formula	system	theory	remark	jump barrier into an adjacent palladium vacancy [eV]
amorphous Pd80Si20 with one Pd atom replaced by Bi	mean over sites	RPBE on r2SCAN geometries	not checked against measurements; a learned potential made the glass; sites were chosen for an easy hop of the host's atom	0.17